DFT results

Calculations on BaGe₇P₁₂ in No. 148 with DFT (r2SCAN) yield an electrons per atom (filled shells, Ba 5p) of 6.0, a band centre from the valence band top (filled shells, Ba 5p) of -13.51 eV, an electrons per atom (filled shells, Ge 4s) of 1.3, a band centre from the valence band top (filled shells, Ge 4s) of -9.38 eV, an electrons per atom (filled shells, Ge 4p) of 2.5 and a band centre from the valence band top (filled shells, Ge 4p) of -4.77 eV.

With DFT (r2SCAN), we obtain for YLa₁₄Ba in No. 38 an electrons per atom (filled shells, Y 4d) of 1.8 and a band centre from the Fermi level (filled shells, Y 4d) of -0.79 eV.

Calculations on Cr₄CdSe₈ in No. 216 with DFT (r2SCAN) yield an electrons per atom (filled shells, Cd 4d) of 10, a band centre from the Fermi level (filled shells, Cd 4d) of -8.45 eV, an electrons per atom (filled shells, Cr 3d) of 4.7, a band centre from the Fermi level (filled shells, Cr 3d) of -2.06 eV, an electrons per atom (filled shells, Se 4p) of 4.6 and a band centre from the Fermi level (filled shells, Se 4p) of -2.64 eV.

With DFT (r2SCAN), we obtain for Ca2RhAu in P4/mmm an electrons per atom (filled shells, Rh 4d) of 9.0, a band centre from the Fermi level (filled shells, Rh 4d) of -1.38 eV, an electrons per atom (filled shells, Au 5d) of 9.8 and a band centre from the Fermi level (filled shells, Au 5d) of -4.80 eV.

With DFT (r2SCAN), we obtain for CoRh2Zn in Fm-3m an electrons per atom (filled shells, Co 3d) of 7.4, a band centre from the Fermi level (filled shells, Co 3d) of -3.71 eV, an electrons per atom (filled shells, Rh 4d) of 8.5, a band centre from the Fermi level (filled shells, Rh 4d) of -2.71 eV, an electrons per atom (filled shells, Zn 3d) of 10 and a band centre from the Fermi level (filled shells, Zn 3d) of -7.18 eV.

With r2SCAN+U, we obtain for γ-Ti₃O₅ an electrons per atom (filled shells, Ti 3d) of 2.0, a band centre from the valence band top (filled shells, Ti 3d) of -4.67 eV, an electrons per atom (filled shells, O 2p) of 5.0 and a band centre from the valence band top (filled shells, O 2p) of -5.54 eV.

With DFT (r2SCAN), we obtain for Ga₃Zn₈Y₃ in No. 71 an electrons per atom (filled shells, Y 4d) of 2.6, a band centre from the Fermi level (filled shells, Y 4d) of -2.14 eV, an electrons per atom (filled shells, Zn 3d) of 9.9, a band centre from the Fermi level (filled shells, Zn 3d) of -7.53 eV, an electrons per atom (filled shells, Ga 4s) of 1.3 and a band centre from the Fermi level (filled shells, Ga 4s) of -6.48 eV.

Calculations on MgRhCuIn in Pmmm with DFT (r2SCAN) yield an electrons per atom (filled shells, Rh 4d) of 8.7, a band centre from the Fermi level (filled shells, Rh 4d) of -2.33 eV, an electrons per atom (filled shells, Cu 3d) of 9.8, a band centre from the Fermi level (filled shells, Cu 3d) of -3.32 eV, an electrons per atom (filled shells, In 5s) of 1.2 and a band centre from the Fermi level (filled shells, In 5s) of -6.70 eV.